Q: What does DFT (r2SCAN) give for orthorhombic ordered HgS0.25Se0.5Te0.25 (space group Pmm2, No. 25) (at p = 2 GPa)?
A: The cell volume per atom is 29.0 Å3/atom.